Computed values

compound	space group	system	functional	remark	result
SmHfF7	P21, #4	temperature: 300	r²SCAN+rVV10	-	r2SCAN-BTE phonon thermal conductivity at 300 K, maximised over all directions 1.12 W m⁻¹ K⁻¹; Tr(κL)/3 of the isotopically pure material at 300 K (BTE, r2SCAN functional) 1.07 W m⁻¹ K⁻¹; proportion of heat-carrying phonon scattering due to four-phonon interactions in an r2SCAN BTE calculation at 300 K 34.0 %; MFP below which phonons contribute 50% of κ_lat at 300 K (r²SCAN, BTE) 4.0 nm; r2SCAN-BTE κl ∥ a at 300 K 1.02 W m⁻¹ K⁻¹; b-axis κl at T = 300 K obtained by solving the BTE with the r²SCAN functional 1.12 W m⁻¹ K⁻¹
Rb3AuGe4	Pmmn, #59	temperature: 300	DFT (r2SCAN)	-	r2SCAN-BTE phonon thermal conductivity at 300 K, maximised over all directions 0.80 W m⁻¹ K⁻¹; Tr(κL)/3 of the isotopically pure material at 300 K (BTE, r2SCAN functional) 0.54 W m⁻¹ K⁻¹; proportion of heat-carrying phonon scattering due to four-phonon interactions in an r2SCAN BTE calculation at 300 K 16.0 %; MFP below which phonons contribute 50% of κ_lat at 300 K (r²SCAN, BTE) 14.3 nm; r2SCAN-BTE κl ∥ a at 300 K 0.44 W m⁻¹ K⁻¹; b-axis κl at T = 300 K obtained by solving the BTE with the r²SCAN functional 0.36 W m⁻¹ K⁻¹
V5Si3N	P63/mcm, #193	temperature: 300	DFT (r2SCAN)	without scattering by electrons; metallic, and in good metals electrons carry most of the heat; the lattice part leaves out scattering by electrons, so may be too high	r2SCAN-BTE phonon thermal conductivity at 300 K, maximised over all directions 21.19 W m⁻¹ K⁻¹; Tr(κL)/3 of the isotopically pure material at 300 K (BTE, r2SCAN functional) 17.75 W m⁻¹ K⁻¹; r2SCAN-BTE κl ∥ a at 300 K 15.78 W m⁻¹ K⁻¹; b-axis κl at T = 300 K obtained by solving the BTE with the r²SCAN functional 15.78 W m⁻¹ K⁻¹; c-axis phonon thermal conductivity κph at T = 300 K (Boltzmann transport equation, r²SCAN meta-GGA) 21.19 W m⁻¹ K⁻¹
Sc12Co6Al	Im-3	temperature: 300	DFT (r2SCAN)	without scattering by electrons or spins; metallic, and in good metals electrons carry most of the heat; the lattice part leaves out scattering by electrons, so may be too high	r2SCAN-BTE phonon thermal conductivity at 300 K, maximised over all directions 2.58 W m⁻¹ K⁻¹; Tr(κL)/3 of the isotopically pure material at 300 K (BTE, r2SCAN functional) 2.58 W m⁻¹ K⁻¹; r2SCAN-BTE κl ∥ a at 300 K 2.58 W m⁻¹ K⁻¹; b-axis κl at T = 300 K obtained by solving the BTE with the r²SCAN functional 2.58 W m⁻¹ K⁻¹; c-axis phonon thermal conductivity κph at T = 300 K (Boltzmann transport equation, r²SCAN meta-GGA) 2.58 W m⁻¹ K⁻¹
Ti2NbTl	P4/mmm, #123	temperature: 300	DFT (r2SCAN)	without scattering by electrons; metallic, and in good metals electrons carry most of the heat; the lattice part leaves out scattering by electrons, so may be too high	r2SCAN-BTE phonon thermal conductivity at 300 K, maximised over all directions 9.47 W m⁻¹ K⁻¹; Tr(κL)/3 of the isotopically pure material at 300 K (BTE, r2SCAN functional) 8.07 W m⁻¹ K⁻¹; r2SCAN-BTE κl ∥ a at 300 K 9.47 W m⁻¹ K⁻¹; b-axis κl at T = 300 K obtained by solving the BTE with the r²SCAN functional 9.47 W m⁻¹ K⁻¹; c-axis phonon thermal conductivity κph at T = 300 K (Boltzmann transport equation, r²SCAN meta-GGA) 4.82 W m⁻¹ K⁻¹
ZrNiGa	P-62c, #190	temperature: 300	DFT (r2SCAN)	without scattering by electrons; metallic, and in good metals electrons carry most of the heat; the lattice part leaves out scattering by electrons, so may be too high	r2SCAN-BTE phonon thermal conductivity at 300 K, maximised over all directions 5.56 W m⁻¹ K⁻¹; Tr(κL)/3 of the isotopically pure material at 300 K (BTE, r2SCAN functional) 5.32 W m⁻¹ K⁻¹; r2SCAN-BTE κl ∥ a at 300 K 4.96 W m⁻¹ K⁻¹; b-axis κl at T = 300 K obtained by solving the BTE with the r²SCAN functional 4.96 W m⁻¹ K⁻¹; c-axis phonon thermal conductivity κph at T = 300 K (Boltzmann transport equation, r²SCAN meta-GGA) 5.56 W m⁻¹ K⁻¹